Relaxed structures from a DFT study of Cu on Ga's site at the Ga core of the perfect 60° dislocation in GaAs (F-43m)

They can include metastable forms and reference structures, such as a clean host or a free molecule. Learned potentials proposed many of the starting structures, and made any amorphous part.

The defect in the dipole's cell (As288CuGa287, charge -1, net moment 1 μB), relaxed in r2SCAN:
576
Lattice="18.9511 -19.7375 -0.8986 22.6495 19.7375 0.508 0 0 16.0337" pbc="T T T"
As 24.827 -0.434 -0.221
Ga 27.079 0.439 -0.203
As 23.015 -3.712 0.011
Ga 18.339 -2.877 -0.002
Ga 25.321 -2.871 0.022
Ga 23.178 -6.174 0.141
As 16.102 -3.749 0.086
As 20.642 -16.861 0.21
Ga 23.023 -16.026 0.207
As 23.188 -13.56 0.236
As 25.605 -10.278 0.231
Ga 20.925 -9.454 0.222
As 20.871 -6.994 0.162
As 27.954 -6.927 0.207
Ga 16.27 -6.189 0.223
As 30.325 -3.451 0.192
Ga 16.114 -16.037 0.271
As 16.274 -13.581 0.328
Ga 25.553 -12.767 0.251
Ga 18.577 -12.742 0.266
As 18.622 -10.286 0.267
Ga 27.952 -9.441 0.269
Ga 30.296 -5.992 0.269
Ga 14.075 -9.469 0.387
As 14.015 -7.049 0.391
Ga 11.643 -3.016 0.418
As 11.136 -0.641 0.385
As 11.794 -10.272 0.512
Ga 32.848 -2.734 0.491
Ga 9.473 -6.368 0.622
As 7.161 -7.048 0.726
As 9.469 -3.985 0.746
As 40.416 -0.436 0.664
Ga 35.874 0.45 0.703
As 33.447 -0.314 0.753
As 36.452 2.871 0.844
Ga 5.166 -2.856 0.877
Ga 1.19 0.441 1.048
Ga 32.157 4.014 1.004
Ga 34.456 7.062 0.961
As 5.705 -0.44 1.073
Ga 8.132 0.331 1.069
As 8.822 2.743 1.139
As 29.988 3.072 1.129
As 32.146 6.396 1.06
Ga 27.572 7.072 1.248
Ga 29.814 10.281 1.166
Ga 11.36 3.451 1.265
As 11.316 6.002 1.25
Ga 13.654 6.924 1.327
As 13.658 9.444 1.275
As 27.523 9.494 1.261
Ga 16.002 10.273 1.348
Ga 25.33 13.588 1.341
Ga 25.473 3.725 1.412
As 18.41 6.151 1.408
As 25.324 6.176 1.353
Ga 20.718 6.979 1.404
As 20.671 9.442 1.376
Ga 22.977 10.277 1.352
As 23.027 12.735 1.38
As 16.06 12.762 1.353
Ga 18.421 13.558 1.396
As 25.499 16.04 1.42
As 14.447 -0.542 1.546
As 16.257 2.835 1.463
As 23.227 2.856 1.508
Ga 18.562 3.685 1.493
As 18.613 16.023 1.457
Ga 20.988 16.863 1.465
Ga 16.678 0.386 1.668
Ga 23.63 0.412 1.742
Cu 30.269 0.865 1.69
As 21.368 -0.44 1.753
As 28.372 -0.379 1.788
As 19.521 -3.716 2.025
Ga 21.797 -2.882 1.986
As 26.59 -3.685 2.063
Ga 14.932 -2.927 2.072
Ga 28.917 -2.761 2.107
Ga 19.532 -16.025 2.223
Ga 22.035 -12.738 2.241
As 22.087 -10.275 2.229
Ga 24.416 -9.462 2.224
As 17.421 -7.011 2.228
As 24.378 -6.992 2.161
Ga 19.699 -6.17 2.159
Ga 26.701 -6.15 2.186
As 17.196 -16.884 2.26
As 19.706 -13.567 2.263
Ga 15.182 -12.723 2.347
As 29.118 -10.319 2.293
Ga 17.485 -9.457 2.277
As 31.473 -6.889 2.306
As 15.202 -10.289 2.376
Ga 12.869 -6.261 2.414
As 12.749 -3.848 2.401
Ga 10.638 -9.52 2.54
Ga 33.848 -6.115 2.452
As 34 -3.631 2.5
As 10.613 -7.12 2.599
Ga 36.435 -2.86 2.566
As 36.951 -0.429 2.685
Ga 39.337 0.42 2.676
Ga 32.404 0.787 2.746
Ga 6.072 -6.207 2.755
Ga 8.459 -3.094 2.792
As 6.156 -3.775 2.856
Ga 35.454 3.798 2.87
As 35.543 6.222 2.945
As 2.265 -0.415 3.046
As 33.165 3.11 2.982
As 9.047 -0.727 3.095
Ga 4.645 0.436 3.076
As 5.203 2.863 3.107
Ga 7.653 3.62 3.138
Ga 28.813 3.846 3.113
Ga 30.989 7.114 3.089
As 30.963 9.518 3.148
As 7.76 6.111 3.162
As 28.726 6.272 3.22
Ga 10.14 6.891 3.233
As 12.67 2.706 3.308
As 24.116 9.45 3.347
Ga 12.487 10.322 3.257
Ga 26.396 10.305 3.279
As 26.424 12.741 3.329
Ga 13.147 0.235 3.428
As 26.63 2.891 3.411
Ga 14.993 3.636 3.424
As 14.881 6.122 3.355
As 21.889 6.156 3.413
Ga 17.211 6.966 3.398
Ga 24.172 6.997 3.359
As 17.18 9.444 3.361
Ga 19.511 10.263 3.38
As 19.57 12.729 3.397
Ga 21.899 13.563 3.394
Ga 24.427 16.888 3.44
As 19.774 2.857 3.523
Ga 22.053 3.698 3.493
As 22.092 16.022 3.459
As 17.901 -0.445 3.721
Ga 20.164 0.409 3.715
Ga 27.095 0.461 3.665
As 24.848 -0.43 3.781
As 23.015 -3.71 4.021
Ga 18.337 -2.879 4.007
Ga 25.321 -2.869 4.016
Ga 23.179 -6.173 4.149
As 16.101 -3.752 4.095
As 20.643 -16.861 4.218
Ga 23.023 -16.026 4.215
As 23.189 -13.56 4.245
As 25.606 -10.277 4.239
Ga 20.926 -9.453 4.231
As 20.872 -6.993 4.172
As 27.956 -6.925 4.213
Ga 16.268 -6.192 4.232
As 30.326 -3.441 4.182
Ga 16.119 -16.036 4.278
As 16.275 -13.58 4.336
Ga 25.553 -12.766 4.26
Ga 18.578 -12.741 4.275
As 18.623 -10.285 4.276
Ga 27.953 -9.439 4.279
Ga 30.296 -5.983 4.278
Ga 14.069 -9.477 4.396
As 14.012 -7.054 4.4
Ga 11.643 -3.016 4.427
As 11.136 -0.64 4.395
As 11.786 -10.283 4.522
Ga 32.855 -2.71 4.489
Ga 9.472 -6.369 4.631
As 7.16 -7.049 4.735
As 40.417 -0.437 4.67
As 33.444 -0.275 4.693
Ga 35.872 0.453 4.688
As 9.469 -3.986 4.755
As 36.458 2.87 4.847
Ga 5.166 -2.857 4.885
Ga 32.137 3.981 5.017
Ga 34.443 7.048 4.971
As 5.706 -0.44 5.082
Ga 8.133 0.331 5.077
Ga 1.19 0.441 5.055
As 8.823 2.744 5.147
As 32.13 6.37 5.073
As 29.903 3.124 5.154
Ga 27.575 7.061 5.234
Ga 29.813 10.281 5.173
Ga 11.36 3.452 5.274
As 11.317 6.003 5.259
Ga 13.654 6.924 5.335
As 13.658 9.445 5.283
As 27.525 9.486 5.263
Ga 25.33 13.587 5.349
Ga 25.473 3.724 5.403
As 18.41 6.151 5.416
As 25.325 6.175 5.358
Ga 20.718 6.979 5.411
As 20.672 9.441 5.384
Ga 16.002 10.274 5.356
Ga 22.977 10.276 5.359
As 23.027 12.735 5.388
As 16.061 12.762 5.359
Ga 18.421 13.559 5.403
As 25.499 16.04 5.428
As 16.258 2.835 5.472
As 23.227 2.857 5.511
Ga 18.563 3.685 5.501
As 18.613 16.023 5.462
Ga 20.988 16.863 5.473
As 14.447 -0.542 5.555
Ga 16.677 0.386 5.677
Ga 23.635 0.415 5.734
As 21.372 -0.44 5.759
As 28.279 -0.362 5.772
As 19.52 -3.716 6.034
Ga 21.797 -2.882 5.993
Ga 30.271 0.909 6.04
As 26.607 -3.656 6.067
Ga 14.932 -2.928 6.081
Ga 28.954 -2.763 6.12
Ga 19.534 -16.023 6.231
Ga 22.039 -12.734 6.25
As 22.093 -10.268 6.238
Ga 24.424 -9.452 6.232
As 17.42 -7.013 6.237
As 24.389 -6.977 6.169
Ga 19.698 -6.17 6.168
Ga 26.717 -6.133 6.191
As 17.199 -16.883 6.268
As 19.71 -13.564 6.272
As 29.119 -10.318 6.302
Ga 17.482 -9.459 6.285
As 31.474 -6.886 6.312
Ga 15.178 -12.729 6.355
As 15.198 -10.294 6.385
Ga 12.869 -6.262 6.422
As 12.749 -3.849 6.41
Ga 10.638 -9.519 6.549
Ga 33.85 -6.11 6.456
As 34.004 -3.624 6.497
As 10.613 -7.12 6.608
Ga 36.439 -2.857 6.572
As 36.95 -0.425 6.68
Ga 39.336 0.422 6.68
Ga 6.072 -6.208 6.763
Ga 8.457 -3.095 6.801
Ga 32.561 0.726 6.785
As 6.155 -3.776 6.864
Ga 35.457 3.788 6.871
As 33.169 3.084 6.988
As 35.538 6.213 6.953
As 9.045 -0.727 7.104
As 2.265 -0.415 7.053
Ga 4.644 0.437 7.084
As 5.204 2.864 7.115
Ga 7.653 3.62 7.146
Ga 30.994 7.119 7.1
Ga 28.77 3.907 7.171
As 7.761 6.112 7.17
As 28.716 6.315 7.237
Ga 10.14 6.891 7.242
As 30.963 9.521 7.157
As 12.671 2.706 7.317
Ga 12.489 10.323 7.266
Ga 26.398 10.299 7.284
As 26.425 12.737 7.335
Ga 13.146 0.235 7.437
As 26.607 2.909 7.431
Ga 14.994 3.636 7.433
As 14.882 6.122 7.363
As 21.89 6.156 7.421
Ga 17.211 6.966 7.407
Ga 24.173 6.997 7.365
As 17.181 9.444 7.369
As 24.116 9.449 7.355
Ga 19.511 10.263 7.388
As 19.57 12.729 7.405
Ga 21.9 13.562 7.402
Ga 24.427 16.889 7.447
As 19.776 2.857 7.53
Ga 22.055 3.698 7.5
As 22.092 16.021 7.466
As 17.904 -0.445 7.729
Ga 20.167 0.409 7.722
Ga 27.059 0.491 7.725
As 24.833 -0.433 7.789
As 23.019 -3.707 8.028
Ga 18.338 -2.879 8.015
Ga 25.327 -2.869 8.028
As 16.101 -3.753 8.103
As 20.645 -16.861 8.226
Ga 23.025 -16.025 8.223
As 25.608 -10.274 8.247
Ga 20.928 -9.451 8.239
As 20.875 -6.991 8.18
As 27.959 -6.919 8.222
Ga 16.267 -6.193 8.241
Ga 23.182 -6.17 8.157
As 30.338 -3.434 8.202
Ga 16.12 -16.037 8.285
As 16.275 -13.581 8.344
As 23.19 -13.558 8.253
Ga 25.555 -12.764 8.268
Ga 18.578 -12.741 8.283
As 18.624 -10.285 8.284
Ga 27.955 -9.436 8.286
Ga 30.302 -5.987 8.286
Ga 14.067 -9.479 8.404
As 14.011 -7.056 8.408
Ga 11.642 -3.016 8.435
As 11.136 -0.641 8.402
As 11.784 -10.287 8.53
Ga 32.876 -2.736 8.505
Ga 9.472 -6.369 8.64
As 7.159 -7.048 8.744
As 40.416 -0.435 8.676
As 33.502 -0.315 8.746
Ga 35.907 0.444 8.706
As 9.469 -3.986 8.763
Ga 5.165 -2.856 8.893
As 36.46 2.869 8.855
Ga 32.139 3.968 9.025
Ga 34.442 7.043 8.979
As 5.704 -0.439 9.09
Ga 8.131 0.332 9.085
Ga 1.189 0.442 9.062
As 32.13 6.359 9.08
As 8.822 2.744 9.156
As 29.899 3.122 9.168
Ga 29.813 10.281 9.184
Ga 11.36 3.452 9.282
As 11.317 6.003 9.267
Ga 13.655 6.924 9.343
Ga 27.566 7.073 9.26
As 13.658 9.445 9.291
As 27.522 9.495 9.277
Ga 25.459 3.733 9.433
As 18.411 6.151 9.425
As 25.319 6.181 9.372
Ga 20.72 6.978 9.421
As 20.672 9.441 9.393
Ga 16.003 10.275 9.363
Ga 22.978 10.275 9.368
As 23.027 12.734 9.396
As 16.061 12.765 9.365
Ga 18.422 13.56 9.411
Ga 25.33 13.587 9.355
As 25.498 16.04 9.436
As 16.26 2.835 9.48
As 23.22 2.857 9.525
Ga 18.566 3.685 9.51
As 18.615 16.025 9.469
Ga 20.989 16.864 9.48
As 14.447 -0.542 9.562
Ga 16.678 0.386 9.685
As 21.372 -0.44 9.769
As 28.277 -0.356 9.796
Ga 23.633 0.417 9.754
As 19.522 -3.715 10.041
Ga 21.8 -2.881 10.003
As 26.608 -3.655 10.08
Ga 14.932 -2.928 10.089
Ga 28.955 -2.766 10.137
Ga 30.271 0.911 10.071
Ga 19.536 -16.023 10.239
As 22.094 -10.267 10.246
Ga 24.424 -9.451 10.241
As 17.421 -7.012 10.245
As 24.391 -6.975 10.178
Ga 19.699 -6.17 10.176
Ga 26.719 -6.133 10.202
As 17.202 -16.884 10.275
As 19.711 -13.564 10.279
Ga 22.04 -12.733 10.258
As 29.119 -10.317 10.31
Ga 17.483 -9.459 10.293
As 31.476 -6.887 10.323
Ga 15.179 -12.729 10.364
As 15.199 -10.294 10.393
Ga 12.869 -6.263 10.43
As 12.749 -3.849 10.418
Ga 33.853 -6.119 10.468
As 34.012 -3.635 10.519
Ga 10.638 -9.521 10.558
As 10.612 -7.122 10.616
Ga 36.447 -2.861 10.583
As 36.965 -0.43 10.701
Ga 39.345 0.42 10.693
Ga 6.071 -6.205 10.771
Ga 8.457 -3.093 10.809
Ga 32.568 0.732 10.793
As 6.155 -3.774 10.872
Ga 35.46 3.788 10.88
As 33.171 3.087 11
As 35.539 6.212 10.962
As 9.046 -0.726 11.112
As 2.262 -0.415 11.062
Ga 4.643 0.437 11.093
As 5.203 2.864 11.124
Ga 30.997 7.113 11.11
Ga 7.653 3.621 11.155
Ga 28.771 3.899 11.203
As 7.761 6.113 11.178
As 28.718 6.31 11.249
As 30.964 9.516 11.165
As 12.671 2.706 11.325
Ga 10.141 6.891 11.25
Ga 12.489 10.321 11.274
Ga 26.393 10.307 11.296
As 26.423 12.744 11.344
Ga 13.147 0.236 11.445
As 26.606 2.909 11.45
Ga 14.994 3.636 11.44
As 14.883 6.122 11.371
As 21.889 6.156 11.432
Ga 17.212 6.967 11.415
Ga 24.171 6.996 11.384
As 17.181 9.445 11.377
As 24.115 9.449 11.366
Ga 19.511 10.263 11.397
As 19.57 12.73 11.413
Ga 21.899 13.563 11.41
As 19.777 2.857 11.542
Ga 22.056 3.699 11.519
As 22.091 16.023 11.475
Ga 24.426 16.888 11.456
As 17.903 -0.444 11.737
Ga 20.165 0.409 11.732
As 24.835 -0.432 11.804
Ga 27.062 0.495 11.762
As 23.02 -3.707 12.038
Ga 18.338 -2.879 12.023
Ga 25.328 -2.868 12.044
As 16.101 -3.752 12.111
As 20.643 -16.86 12.236
Ga 23.023 -16.025 12.232
Ga 20.928 -9.451 12.248
As 20.875 -6.991 12.188
As 27.958 -6.92 12.232
Ga 16.267 -6.193 12.248
Ga 23.183 -6.17 12.166
As 30.337 -3.436 12.214
Ga 16.124 -16.037 12.292
As 23.19 -13.558 12.261
Ga 25.554 -12.765 12.277
Ga 18.579 -12.741 12.291
As 18.624 -10.284 12.292
As 25.608 -10.274 12.256
Ga 27.954 -9.437 12.295
Ga 30.301 -5.989 12.297
As 16.277 -13.581 12.352
Ga 14.067 -9.479 12.412
As 14.011 -7.056 12.416
Ga 11.643 -3.015 12.443
As 11.136 -0.64 12.41
As 11.784 -10.288 12.538
Ga 32.875 -2.732 12.517
Ga 9.473 -6.367 12.647
As 40.416 -0.436 12.691
Ga 35.9 0.443 12.717
As 7.16 -7.046 12.75
As 9.469 -3.985 12.771
As 33.49 -0.31 12.76
Ga 5.165 -2.856 12.902
As 36.465 2.867 12.861
Ga 32.134 3.962 13.042
Ga 34.441 7.042 12.989
As 5.704 -0.439 13.098
Ga 8.132 0.331 13.093
Ga 1.189 0.441 13.074
As 32.13 6.355 13.091
As 8.823 2.743 13.164
As 29.899 3.112 13.194
Ga 29.813 10.284 13.189
Ga 11.36 3.451 13.29
As 11.317 6.002 13.275
Ga 27.565 7.078 13.27
As 13.659 9.443 13.299
As 27.522 9.499 13.282
As 18.41 6.152 13.433
As 25.323 6.175 13.384
Ga 13.655 6.923 13.351
Ga 20.718 6.979 13.431
As 20.671 9.442 13.402
Ga 16.004 10.272 13.373
Ga 22.977 10.277 13.377
As 23.026 12.736 13.405
As 16.062 12.76 13.378
Ga 18.422 13.559 13.422
Ga 25.329 13.588 13.366
As 25.499 16.041 13.445
As 16.258 2.836 13.488
As 23.23 2.858 13.54
Ga 18.563 3.685 13.519
Ga 25.479 3.723 13.471
As 18.614 16.024 13.484
Ga 20.988 16.863 13.491
As 14.447 -0.541 13.571
Ga 16.679 0.387 13.693
As 21.37 -0.44 13.777
As 28.274 -0.356 13.826
Ga 23.631 0.417 13.769
As 19.521 -3.715 14.049
Ga 21.797 -2.881 14.012
As 26.608 -3.655 14.092
Ga 14.933 -2.927 14.097
Ga 19.532 -16.024 14.249
Ga 24.423 -9.452 14.25
As 24.389 -6.977 14.187
Ga 19.699 -6.17 14.184
Ga 26.717 -6.133 14.213
Ga 28.955 -2.762 14.15
Ga 30.249 0.922 14.18
As 17.196 -16.883 14.287
As 19.709 -13.564 14.288
Ga 22.038 -12.734 14.266
As 22.093 -10.269 14.254
As 29.119 -10.32 14.318
Ga 17.483 -9.458 14.301
As 17.421 -7.012 14.253
As 31.474 -6.891 14.331
Ga 15.181 -12.727 14.371
As 15.201 -10.292 14.401
Ga 12.87 -6.26 14.438
As 12.75 -3.848 14.426
Ga 33.85 -6.119 14.477
As 34.004 -3.635 14.532
Ga 10.639 -9.517 14.565
As 10.614 -7.118 14.623
Ga 36.437 -2.86 14.595
As 36.947 -0.427 14.719
Ga 39.335 0.422 14.705
Ga 6.072 -6.207 14.78
Ga 8.458 -3.094 14.818
Ga 32.565 0.737 14.819
As 6.155 -3.775 14.881
Ga 35.468 3.79 14.884
As 33.184 3.092 15.011
As 35.543 6.215 14.97
As 9.046 -0.727 15.12
As 2.265 -0.415 15.072
Ga 4.644 0.437 15.101
As 5.203 2.863 15.132
Ga 30.992 7.123 15.116
Ga 7.653 3.62 15.162
Ga 28.805 3.912 15.247
As 7.76 6.111 15.187
As 30.965 9.525 15.17
As 12.671 2.706 15.334
As 28.715 6.321 15.254
Ga 10.14 6.89 15.258
Ga 12.488 10.319 15.281
Ga 26.396 10.303 15.306
Ga 14.993 3.636 15.449
As 14.882 6.122 15.38
As 21.89 6.156 15.44
Ga 17.211 6.966 15.424
Ga 24.172 7 15.39
As 17.181 9.444 15.387
As 24.115 9.451 15.373
Ga 19.511 10.263 15.406
As 19.57 12.729 15.423
As 26.424 12.741 15.354
Ga 21.899 13.563 15.42
Ga 13.147 0.235 15.453
As 19.774 2.858 15.549
As 26.643 2.88 15.47
Ga 22.053 3.697 15.526
As 22.092 16.022 15.485
Ga 24.427 16.889 15.465
As 17.903 -0.443 15.745
Ga 20.166 0.41 15.741
